HSE06 run on an N dangling bond (backed by three Ga) with O in place of the N near the interface of Si3N4 on the polar faces of GaN, 1.1 Å into the GaN from interface 2, the N face, (000-1), of GaN against Si3N4 (remark: one site in one model; this method missed its lab check) finished: isotropic N-14 hyperfine coupling of the atom with the most spin (charge state +1) = 35.9 MHz
HSE06 run on nitrogen substituting for oxygen near the interface of amorphous HfO2 on amorphous InGa3Zn2O8, 1.9 Å from interface 1 in a-HfO2, coordinated by 3 Hf and 1 Zn (remark: one site in one model; this method missed its lab check) finished: isotropic N-14 hyperfine coupling of the atom with the most spin (charge state 0) = 30.3 MHz
HSE06 run on gallium vacancy near the interface of Al2SiO5 with the (0001) surface of GaN, d = 4.1 Å from interface 2 into GaN, (000-1) N-face of GaN abutting Al2SiO5, NN: 4 N (remark: one site in one model; this method missed its lab check) finished: isotropic N-14 hyperfine coupling of the atom with the most spin (charge state -1) = 19.2 MHz
HSE06 run on interstitial O near the interface of SiO2 on GaN(1-100), 0.7 Å into the amorphous SiO2 from interface 1, bonded to 2 Ga + 1 Si at charge +2, bonded to 1 Ga + 1 Si at charge -2 (remark: one site in one model; this method missed its lab check) finished: isotropic N-14 hyperfine coupling of the atom with the most spin (charge state -1) = 36.5 MHz
HSE06 run on O vacancy with added N near the Al2O3/Al0.25Ga0.75N(0001) interface, a-Al2O3/Al0.25Ga0.75N(000-1) N-face, interface 2, 1.1 Å into the a-Al2O3 (remark: one site in one model; this method missed its lab check) finished: isotropic N-14 hyperfine coupling of the atom with the most spin (charge state 0) = 26.6 MHz
HSE06 run on interstitial O atom near the interface of Al2O3 with GaN(0001), 2.2 Å into the GaN from interface 1, the Ga face, (0001), of GaN against Al2O3, bonded to 4 Ga at charge +2, bonded to 3 Ga at charge -2 (remark: one site in one model; this method missed its lab check) finished: isotropic N-14 hyperfine coupling of the atom with the most spin (charge state -1) = 27.7 MHz
HSE06 run on an Al vacancy near the interface of SiO2 on the polar faces of Al0.25Ga0.75N, 1.4 Å into the Al0.25Ga0.75N from interface 2, the N face, (000-1), of Al0.25Ga0.75N against SiO2, at a site bonded to 4 N (remark: one site in one model; the defect moves or rebonds away from this site; this method missed its lab check) finished: isotropic N-14 hyperfine coupling of the atom with the most spin (charge state +4) = 30.6 MHz
HSE06 run on nitrogen substituting for oxygen near the interface of amorphous Al2O3 on amorphous In3GaZn2O8, at a depth of 6.9 Å in amorphous In3GaZn2O8 from interface 1, with 1 Ga, 1 In and 2 Zn nearest neighbors (remark: one site in one model; this method missed its lab check) finished: isotropic N-14 hyperfine coupling of the atom with the most spin (charge state 0) = 23.9 MHz
HSE06 run on Ga vacancy near the Si3N4 interface on both polar faces of Al0.25Ga0.75N, interface 1, metal-polar (0001) surface of Al0.25Ga0.75N adjoining Si3N4: site 0.7 Å within Al0.25Ga0.75N, bonded to 4 N (remark: one site in one model; this method missed its lab check) finished: isotropic N-14 hyperfine coupling of the atom with the most spin (charge state -2) = 28.5 MHz
HSE06 run on an O vacancy with added NH near the interface of orthorhombic Hf0.5Zr0.5O2(100) on amorphous Al2O3, 0.7 Å into the amorphous Al2O3 from interface 1 (remark: one site in one model; this method missed its lab check) finished: isotropic N-14 hyperfine coupling of the atom with the most spin (charge state +1) = 31.5 MHz
HSE06 run on an O vacancy with 2 N in place of 2 O beside it near the interface of orthorhombic Hf0.5Zr0.5O2(100) on amorphous SiO2, 0.3 Å into the orthorhombic Hf0.5Zr0.5O2 from interface 1 (remark: one site in one model; the defect moves or rebonds away from this site; this method missed its lab check) finished: isotropic N-14 hyperfine coupling of the atom with the most spin (charge state +5) = 68.9 MHz
HSE06 run on N_i near the SiO2/Si3N4 interface, site in a-SiO2 at 1.2 Å from interface no. 1, bound to 1 N in the +3 state and to 3 Si in the -3 state (remark: one site in one model; the defect moves or rebonds away from this site; this method missed its lab check) finished: isotropic N-14 hyperfine coupling of the atom with the most spin (charge state -2) = 24.4 MHz
HSE06 run on gallium vacancy near the heterointerface of pseudomorphic Al0.5Ga0.5N grown on GaN(0001), 4.1 Å deep on the Al0.5Ga0.5N side of interface 1 with Ga-polar (0001) GaN, 4 N neighbours (remark: one site in one model; this method missed its lab check) finished: isotropic N-14 hyperfine coupling of the atom with the most spin (charge state 0) = 10.4 MHz